Computed values

Crystal & Case & Functional & Remark & Segregation energy of the most favorable segregation site, with respect to an interstitial site in bulk CoSi$_2$ (negative for binding) [eV] \\
\hline
interstitial F at the coincidence interface of Si-terminated CoSi2(111) with β-Si3N4(0001) & one solute atom per 0.49 nm², matched at 4:1 surface cells, rotated by 0°, Si3N4 strained by -1.2% and -1.2% & RPBE & not checked against measurements; an idealized interface, with no sites tried inside the Si3N4 & -2.58 \\